DFT results

Compound  Case  Functional  Remark  Result
Cc Cu₂SiSe₃(010) with a Fd-3m HfW₂(110) overlayer  -  r2SCAN+rVV10  -  minimum distance across the interface d_min 2.43 angstrom; interface dipole barrier -0.55 eV
P6₃mc BeO(0001)A with a R-3 Te₄O₉(0001) overlayer  -  r2SCAN+rVV10  -  interfacial work of separation 0.75 J/m2; minimum distance across the interface d_min 2.36 angstrom; interface dipole barrier 0.62 eV
interface between Rh(111) and CaZrO₃(001)  -  r2SCAN+rVV10 with HSE06 band edges  -  E_c − E_F at the interface 2.21 eV
amorphous Hf₀.₇Ti₀.₃O₂ on Ge  -  dielectric-dependent PBE0  a learned potential made the glass; this method failed its lab check  calculated dielectric film band gap (E_g) 5.291 eV
InGaAs (68.75% In)/In₀.₇₅Ga₀.₂₅As₀.₈₇₅P₀.₁₂₅ interface, strained to InP (001)  -  HSE06+SOC  -  conduction-band offset (In₀.₇₅Ga₀.₂₅As₀.₈₇₅P₀.₁₂₅ minus In₀.₆₈₇₅Ga₀.₃₁₂₅As) 0.037 eV; valence-band offset (In₀.₆₈₇₅Ga₀.₃₁₂₅As minus In₀.₇₅Ga₀.₂₅As₀.₈₇₅P₀.₁₂₅) 0.050 eV; calculated energy gap of In₀.₆₈₇₅Ga₀.₃₁₂₅As 0.477 eV; calculated energy gap of In₀.₇₅Ga₀.₂₅As₀.₈₇₅P₀.₁₂₅ 0.565 eV
Pm-3m CsBr(110) on Fm-3m CaF2(110)  -  r2SCAN+rVV10 with HSE06 band edges  -  valence-band offset (CsBr minus CaF₂) 2.60 eV; conduction-band offset (CsBr minus CaF₂) -1.33 eV
I4/mcm CuAl₂(211) with a C2/m NbTe₂(20-1) overlayer  -  r2SCAN+rVV10  -  interfacial work of separation 0.93 J/m2; minimum distance across the interface d_min 2.57 angstrom; work function of NbTe₂ minus that of CuAl₂ 0.81 eV
Cmce Ba₅Sb₄(001) with a Pnma MgB₄(101) overlayer  -  r2SCAN+rVV10  -  interfacial work of separation 1.26 J/m2; minimum distance across the interface d_min 2.38 angstrom; interface dipole barrier 0.91 eV
I-42d SiO₂(110) with a Fm-3m LaTe(100) overlayer  -  r2SCAN+rVV10  -  minimum distance across the interface d_min 2.09 angstrom
P6/mmm TaB₂(10-12) deposited on P4₃2₁2 ZnP₂(001)  -  r2SCAN+rVV10 with HSE06 band edges  this method failed a lab check: a barrier's change between two metals on one substrate  E_c − E_F at the interface 0.76 eV; E_F − E_v at the interface 1.37 eV
O as an interstitial at the interface of CoSi2(110) on Si(110)  0.8×10¹⁴ per cm²  DFT-r2SCAN  an idealized interface; this method failed its lab check  ΔΦ_Bn (doped − undoped) -0.01 eV
Ti2Ga on InP(001)  -  r2SCAN with HSE06 band edges  this method failed its lab check  E_c − E_F at the interface 0.31 eV; E_F − E_v at the interface 1.03 eV
Er on GaP(001)  -  r2SCAN with HSE06 band edges  this method failed a lab check: a barrier's change between two contacts on one III–V crystal; this method failed a lab check: a barrier's change between two nitrides or other such compounds on Si or Ge; 4f levels left out  E_c − E_F at the interface 0.74 eV; E_F − E_v at the interface 1.49 eV
C2/m TaAs2(10-1) on C2/c Lu2SiO5(20-1)  -  r2SCAN+rVV10  this method failed a lab check: work of separation  interfacial work of separation 0.76 J/m2
W₂B–InGaAs₂(001) interface  -  r2SCAN with HSE06 band edges  this method failed its lab check  E_c − E_F at the interface 0.01 eV; E_F − E_v at the interface 0.51 eV
substitutional Mg on the Ga site at the Pd(001)/GaN(0001) interface  incorporated dose: 1.42x10^14 at/cm2  DFT-HSE06  the reference site may not be converged; a lone dopant may differ; an idealized interface; the same calculation in r2SCAN failed its lab check on Si and Ge  energy to transfer the dopant from the GaN interior to the interface -1.12 eV